DFT results

- Ni2Cu10AgAu11 in P4/mmm, #123, (001)-oriented surface, slab: large: learned potential, on a structure that it relaxed and DFT didn't adsorption energy of OOH by a learned potential, on a structure that it relaxed and DFT didn't 4.50 eV
- LiAlGeO4 in P4_122, #91, (103)-oriented surface: r²SCAN surface energy 1.56 J/m2
- Cs2TiTe3 in Cmcm, (100) surface: r2SCAN+rVV10 surface energy 0.24 J/m2
- Mn2TiN3 in I4/mmm, #139: r²SCAN formation energy -1.02 eV/atom
- CsLiAl4Sb2Te4 in Imm2, #44: optB86b-vdW theoretical band gap 1.08 eV
- SrIn2S4 in Cccm, #66: r²SCAN formation energy -1.28 eV/atom
- Sr5CaIr4O18 in Pc, #7: HSE06 theoretical least direct gap 2.27 eV
- Y4Zr5W2C8 in C2/m: r²SCAN formation energy -0.58 eV/atom
- Ba2PtSi2O7 in P-42_1m, #113: HSE06 theoretical least direct gap 3.59 eV
- Ca4Al6O13 in I-43m: r²SCAN shear modulus 35 GPa, Young's modulus 95 GPa
- RuRh3 in Pm-3m, (111) surface: RPBE adsorption energy of N by RPBE -0.38 eV, adsorption energy of O by RPBE 0.26 eV, adsorption energy of N less that of O by RPBE -0.64 eV
- Zn2In2Te5 in C2, #5: r2SCAN+rVV10 shear modulus 18 GPa, Young's modulus 46 GPa
- Sc5Ti2Al13 in P4/mmm, #123: r²SCAN (remark: the magnetic order is undecided) net magnetic moment 0.00 μB/atom
- PbLa2Sb2Te3 in P4/nmm, #129: r2SCAN+rVV10 formation energy -1.22 eV/atom
- Cd2OF2 in Ibca: r2SCAN+rVV10 theoretical band gap 1.61 eV
- Zn2Al in P-3m1, #164: r²SCAN density 5.85 g/cm³, energy above competing phases 21 meV/atom, cohesive energy 2.15 eV/atom, states at Fermi level 0.24 per eV per atom
- Mn2WSi in Fm-3m, #225: r²SCAN density 11.25 g/cm³, energy above competing phases 127 meV/atom, cohesive energy 4.91 eV/atom, states at Fermi level 0.25 per eV per atom
- Ba2Zr2Al7Te in P-3m1, #164: r²SCAN density 4.03 g/cm³, energy above competing phases 83 meV/atom, cohesive energy 4.24 eV/atom, states at Fermi level 0.29 per eV per atom
- Ta3W12MoN24 in Cm, #8: r²SCAN net magnetic moment 0.00 μB/atom
- BaMg4Ga in Pmma: r²SCAN formation energy -0.17 eV/atom
- Li6TaSb17O48 in C2, #5, (11-1)-oriented surface: r²SCAN surface energy 0.82 J/m2
- Bi2OF4 in Cmcm, #63: r2SCAN+rVV10 density 8.24 g/cm³, energy above competing phases 138 meV/atom, cohesive energy 3.90 eV/atom
- Ir15Ga16 in Cmmm, #65: r²SCAN net magnetic moment 0.00 μB/atom
- Cs2MnSe2 in Pccm: r2SCAN+rVV10, with faces that a learned potential relaxed and DFT didn't formation energy of a 5 nm particle, from slabs that a learned potential relaxed and DFT didn't -1.193 eV per atom
- Hf3Ti3BBi2 in P-62m: r²SCAN density 10.60 g/cm³, cohesive energy 5.18 eV/atom, states at Fermi level 0.50 per eV per atom
- TlSbF6 in R-3: r²SCAN hole self-trapping energy 1.25 eV, depth of the self-trapped hole's level 2.96 eV, hole hopping barrier 0.41 eV
- Sr2SnSe4 in Ama2, #40: r2SCAN+rVV10 formation energy -1.54 eV/atom
- Ca2SiS4 in P2_1, #4: r²SCAN shear modulus 25 GPa, Young's modulus 63 GPa
- KLaTeSe in R3m: r2SCAN+rVV10 shear modulus 20 GPa, Young's modulus 49 GPa
- BaCa2H6 in P-62m, #189: r²SCAN density 2.93 g/cm³, energy above competing phases 52 meV/atom, cohesive energy 2.86 eV/atom
- VPt2N in R3m: r²SCAN shear modulus 63 GPa, Young's modulus 175 GPa
- Ga32As8P23N in C222, #21: r2SCANh net magnetic moment 0.00 μB/atom